First-principles data

crystal & system & theory & remark & result \\
\hline
β-Si$_3$N$_4$(0001) with OH and NH coverages of 6.0 and 6.0 nm⁻² & etch step (*N)SiF3 + HF(g) + NH3(g) → *NH + NH3(g) + SiF4(g) (HF breaking the last Si-N back bond, with NH3 as the proton's relay; once the site has reacted with 2 HF), A$_{cell}$ = 1.50 nm² & r2SCAN+rVV10 & one edge is a state of the slab's back; the surface is metastable, as it has a lower form & E$_{HOMO}$ − E$_{vac}$ of the slab before reaction -6.47 eV; position of the slab's lowest empty level prior to reaction, with the vacuum level set to zero -1.87 eV; vacuum-referenced energy of the slab's highest occupied state after reaction and desorption of any volatile product -5.89 eV; lowest unoccupied energy level of the slab relative to vacuum after the reaction step and removal of any gaseous product -1.27 eV \\
α-cristobalite SiO2(101) with 4.9 single silanols per nm² & etch step (*O)3Si(CF3) + HCl(g) → (*O)3SiCl + CHF3(g) (HCl replacing CF3), 1.63 nm² cell & r2SCAN+rVV10 & - & E$_{HOMO}$ − E$_{vac}$ of the slab before reaction -8.40 eV; position of the slab's lowest empty level prior to reaction, with the vacuum level set to zero -1.65 eV; μ$_⊥$(TS) − μ$_⊥$(initial surface) per cell, positive toward the vacuum -0.13 e Å \\
initially unpassivated, dimerized silicon (100) in the buckled p(2×2) structure, after adsorbing 3.4 chlorine atoms per nm² & 1.18 nm² slab cell & r2SCAN+rVV10 & this method missed its lab check on level shifts & slab VBM vs. vacuum -5.88 eV; lowest unoccupied state of the slab, referenced to the vacuum level -5.07 eV \\
amorphous HfO$_2$ with 6.7 OH/nm² & inhibitor layer of 2,2,6,6-tetramethyl-3,5-heptanedione (enol) (bound by Hthd + OH* → C11H19O2* + H2O), 1.19 nm² supercell, coverage of 0.8 molecules/nm² & r2SCAN+rVV10 & one patch of a glass that a learned potential made & HOMO level of the slab relative to vacuum -5.02 eV; vacuum-referenced conduction band minimum (CBM) of the slab -2.22 eV \\